First-principles data

* AuAl in P21/m, 0.2 at.% excess Au, cell with β = 92°: PBEsol + dilute-defect thermodynamics (remark: the same calculation in r2SCAN missed its lab check on diffusion in compounds; a lower path may exist) effective activation energy at 300 °C of diffusion by the Au vacancy, formation plus migration (across (001)) 2.72 eV, effective activation energy at 300 °C of diffusion by the Al antisite-vacancy pair, formation plus migration (across (001)) 4.55 eV, effective activation energy at 300 °C of diffusion by the Au antisite-vacancy pair, formation plus migration (across (001)) 1.41 eV, effective activation energy at 300 °C of diffusion by the divacancy, formation plus migration (across (001)) 2.44 eV, effective activation energy at 300 °C of diffusion by the Al interstitial, formation plus migration (across (001)) 3.29 eV